crystal; symmetry; theory; strongest infrared line [cm-1]; strongest infrared line's intensity [km/mol]; total infrared intensity [km/mol]; highest polar longitudinal frequency [cm-1]
triclinic Ba2 O24 Ti11; P1, #1; r2SCAN meta-GGA; 237; 4239; 63863; 877
orthorhombic Cu2 Rb1 Ta1 Te4; Ama2, #40; r2SCAN+rVV10 and r2SCAN; 228; 61.7; 290; 233
orthorhombic Ba2 Cd1 Se3; Pnma, #62; r2SCAN+rVV10 and r2SCAN; 114; 227; 1077; 204
trigonal As2 Ca1 Zn2; P-3m1, #164; r2SCAN meta-GGA; 196; 997; 1659; 249
monoclinic C1 F1 La1 N2; P2_1/m, #11; r2SCAN meta-GGA; 2038; 4253; 5840; 2182
triclinic B4 O12 Sr1 V3; P1, #1; PBEsol+U; 1084; 4893; 28825; 1357
orthorhombic zinc indate (ZnIn2O4); Pnma, #62; r2SCAN meta-GGA; 363; 928; 4127; 732
triclinic Hf1 O8 Zr3; P-1, #2; r2SCAN meta-GGA; 312; 2888; 14438; 805
NaYO2; C2/c; r2SCAN meta-GGA; 291; 696; 2675; 601
monoclinic Ba2 O8 Sn3; C2/m, #12; r2SCAN meta-GGA; 349; 1760; 8005; 634
wurtzstannite Cu2HgGeS4; -; r2SCAN meta-GGA; 359; 324; 1866; 392
monoclinic C3 Cs1 N3 O1; P2_1/c, #14; r2SCAN meta-GGA; 1225; 505; 1839; 2272